Compound	System	Method	Remark	Result
amorphous Al2O3 film surface with an areal OH density of 7.2/nm²	Mo(CO)6 adsorbed on a full inhibitor layer of (dimethylamino)dimethyl(octyl)silane (bound by SiMe2(nOct)(NMe2) + H* → SiC10H23* + C2H7N; 2.7 per nm²), less one molecule per cell,, in-plane cell area 1.11 nm²	transition-state theory on rev-vdW-DF2//r2SCAN+rVV10	not checked against measurements; one patch of a glass that a learned potential made; the slab has a lower form; with estimated vibrations	Arrhenius activation energy of molecular desorption (250 °C) 0.39 eV; log10 of the rate constant of molecular desorption in s⁻¹ (150 °C) 11.7; log10 of the rate constant of molecular desorption in s⁻¹ (250 °C) 12.6
amorphous SiO2 film surface with an areal OH density of 4.1/nm²	MoO2Br2 adsorbed on a full inhibitor layer of acetic acid (bound by AcOH + OH* → C2H3O2* + H2O; 3.4 per nm²), less one molecule per cell,, in-plane cell area 1.45 nm²	transition-state theory on ωB97M-V//r2SCAN+rVV10	not checked against measurements; one patch of a glass that a learned potential made; the slab has a lower form; with estimated vibrations	Arrhenius activation energy of molecular desorption (400 °C) 0.89 eV; log10 of the rate constant of molecular desorption in s⁻¹ (250 °C) 9.2; log10 of the rate constant of molecular desorption in s⁻¹ (400 °C) 11.1; log10 of the rate constant of molecular desorption in s⁻¹ (550 °C) 12.3
amorphous Si3N4 with 4.3 NH2 and 4.3 NH per nm²	MoO2Cl2 adsorbed on a full inhibitor layer of butanoic acid (bound by nPrCOOH + NH2* → C4H7O2* + NH3; 4.3 per nm²), 1.16 nm² cell	transition-state theory on rev-vdW-DF2//r2SCAN+rVV10	not checked against measurements; one patch of a glass that a learned potential made; the slab has a lower form; with estimated vibrations	Arrhenius activation energy of molecular desorption (400 °C) 0.75 eV; log10 of the rate constant of molecular desorption in s⁻¹ (250 °C) 10.3; log10 of the rate constant of molecular desorption in s⁻¹ (400 °C) 11.9; log10 of the rate constant of molecular desorption in s⁻¹ (550 °C) 12.9
bare Ru(0001)	dicarbonyl(cyclopentadienyl)cobalt adsorbed on a full inhibitor layer of acetylacetone (enol) (bound by Hacac → C5H7O2* + ½ H2; 2.5 per nm²), less one molecule per cell,, 1.57 nm² cell	transition-state theory on optB88-vdW//r2SCAN+rVV10	not checked against measurements; with estimated vibrations	Arrhenius activation energy of molecular desorption (250 °C) 0.79 eV; log10 of the rate constant of molecular desorption in s⁻¹ (150 °C) 7.8; log10 of the rate constant of molecular desorption in s⁻¹ (250 °C) 9.6; log10 of the rate constant of molecular desorption in s⁻¹ (350 °C) 10.8
clean W(110)	bis(ethylcyclopentadienyl)ruthenium adsorbed, in-plane cell area 1.13 nm²	transition-state theory on optB88-vdW//r2SCAN+rVV10	not checked against measurements; crowded by its periodic images; the adsorbed molecule has a nearly broken bond	Arrhenius activation energy of molecular desorption (250 °C) 3.71 eV; log10 of the rate constant of molecular desorption in s⁻¹ (150 °C) -25.3; log10 of the rate constant of molecular desorption in s⁻¹ (250 °C) -16.8; log10 of the rate constant of molecular desorption in s⁻¹ (350 °C) -11.1; log10 of the rate constant of molecular desorption in s⁻¹ (450 °C) -7.0
pristine TiN(100)	bis(cyclopentadienyl)ruthenium adsorbed on a full inhibitor layer of 3-hexyne (bound by hexyne → C6H9* + ½ H2; 2.8 per nm²), in-plane cell area 1.78 nm²	transition-state theory on r2SCAN+rVV10	not checked against measurements; its electronic state is in doubt; with estimated vibrations	Arrhenius activation energy of molecular desorption (250 °C) 0.55 eV; log10 of the prefactor of molecular desorption in s⁻¹ (250 °C) 16.3; log10 of the rate constant of molecular desorption in s⁻¹ (150 °C) 9.7; log10 of the rate constant of molecular desorption in s⁻¹ (250 °C) 11.0; log10 of the rate constant of molecular desorption in s⁻¹ (350 °C) 11.8
clean Mo(110)	trimethylamine adsorbed, in-plane cell area 1.12 nm²	transition-state theory on r2SCAN+rVV10	-	Arrhenius activation energy of molecular desorption (250 °C) 1.25 eV; log10 of the prefactor of molecular desorption in s⁻¹ (250 °C) 16.7; log10 of the rate constant of molecular desorption in s⁻¹ (150 °C) 1.9; log10 of the rate constant of molecular desorption in s⁻¹ (250 °C) 4.7; log10 of the rate constant of molecular desorption in s⁻¹ (350 °C) 6.6; log10 of the rate constant of molecular desorption in s⁻¹ (450 °C) 8.0
amorphous TiO2 with 4.1 OH per nm²	MoO2Cl2 adsorbed on a full inhibitor layer of bis(dimethylamino)dimethylsilane (bound by SiMe2(NMe2)2 + H* → SiC4H12N* + C2H7N; 2.0 per nm²), less one molecule per cell,, 1.46 nm² cell	transition-state theory on r2SCAN+rVV10	not checked against measurements; one patch of a glass that a learned potential made; with estimated vibrations	Arrhenius activation energy of molecular desorption (400 °C) 1.05 eV; log10 of the prefactor of molecular desorption in s⁻¹ (400 °C) 17.3; log10 of the rate constant of molecular desorption in s⁻¹ (250 °C) 7.2; log10 of the rate constant of molecular desorption in s⁻¹ (400 °C) 9.5; log10 of the rate constant of molecular desorption in s⁻¹ (550 °C) 10.9
amorphous WO3 with 4.1 OH/nm² (model of the native oxide on W)	tetrakis(ethylmethylamido)hafnium adsorbed, in-plane cell area 1.46 nm²	transition-state theory on HSE06-D3(BJ)//r2SCAN+rVV10	not checked against measurements; one patch of a glass that a learned potential made	Arrhenius activation energy of molecular desorption (250 °C) 1.66 eV; log10 of the rate constant of molecular desorption in s⁻¹ (150 °C) 2.2; log10 of the rate constant of molecular desorption in s⁻¹ (250 °C) 6.0; log10 of the rate constant of molecular desorption in s⁻¹ (350 °C) 8.5; log10 of the rate constant of molecular desorption in s⁻¹ (450 °C) 10.4
amorphous HfO2 film surface with an areal OH density of 6.7/nm²	(cyclopentadienyl)tris(dimethylamido)hafnium adsorbed on a full inhibitor layer of butylamine (bound by BuNH2 + OH* → C4H10N* + H2O; 4.2 per nm²), in-plane cell area 1.19 nm²	transition-state theory on ωB97M-V//r2SCAN+rVV10	not checked against measurements; one patch of a glass that a learned potential made; with estimated vibrations	Arrhenius activation energy of molecular desorption (250 °C) 0.88 eV; log10 of the rate constant of molecular desorption in s⁻¹ (150 °C) 8.6; log10 of the rate constant of molecular desorption in s⁻¹ (250 °C) 10.6; log10 of the rate constant of molecular desorption in s⁻¹ (350 °C) 11.9
amorphous Ta2O5 film surface with an areal OH density of 4.7/nm²	bis(ethylcyclopentadienyl)ruthenium adsorbed on a full inhibitor layer of ethanol (bound by EtOH + OH* → C2H5O* + H2O; 4.7 per nm²), less one molecule per cell,, in-plane cell area 1.27 nm²	transition-state theory on HSE06-D3(BJ)//r2SCAN+rVV10	not checked against measurements; one patch of a glass that a learned potential made; the slab has a lower form; with estimated vibrations	Arrhenius activation energy of molecular desorption (250 °C) 0.82 eV; log10 of the rate constant of molecular desorption in s⁻¹ (150 °C) 8.5; log10 of the rate constant of molecular desorption in s⁻¹ (250 °C) 10.4; log10 of the rate constant of molecular desorption in s⁻¹ (350 °C) 11.6
clean TiSi2(001) with the C54 structure	tetrakis(dimethylamido)hafnium adsorbed on a full inhibitor layer of aniline (bound by aniline → C6H6N* + H*; 4.5 per nm²), less one molecule per cell,, in-plane cell area 1.57 nm²	transition-state theory on optB88-vdW//r2SCAN+rVV10	not checked against measurements; other bonds change too; the slab has a lower form; with estimated vibrations	Arrhenius activation energy of molecular desorption (250 °C) 1.08 eV; log10 of the rate constant of molecular desorption in s⁻¹ (150 °C) 6.2; log10 of the rate constant of molecular desorption in s⁻¹ (250 °C) 8.7; log10 of the rate constant of molecular desorption in s⁻¹ (350 °C) 10.3